Simulation summary

Q: What does MACE-MPA-0 (machine-learned potential) give for La4Al3GaO12 (space group #2)?
A: The volume per atom is 11 Å³ per atom.

Task: estimate the SevenNet-0 (machine-learned potential) result for Cs2RuF2IBr3 (space group Fmm2) (remark: doubtful: it relaxed to a cell whose proportions differ from the given one's by over 8%).
Answer: volume per atom 35 Å³ per atom

Task: estimate the r2SCAN+D3(BJ)-ATM result for Ti3Mo5 (space group #12).
Answer: volume per atom 16 Å³ per atom

Q: What does HSE06 give for Ti8CoNi3 (space group #12) (remark: doubtful: a missing or small moment may come from starting with too little spin, or none)?
A: The volume per atom is 14 Å³ per atom.

Task: estimate the r2SCAN+D3(BJ)-ATM+SOC result for LaIrZn (space group #187).
Answer: volume per atom 22 Å³ per atom

Q: What does PBEsol give for FeNi2O4 (space group #227) (remark: doubtful)?
A: The volume per atom is 9 Å³ per atom.

Q: What does PBEsol give for Co4V2SiGe3 (space group #38) (remark: doubtful)?
A: The volume per atom is 13 Å³ per atom.

Q: What does HSEsol give for Na2LaSbTe2S2 (space group #10)?
A: The volume per atom is 28 Å³ per atom.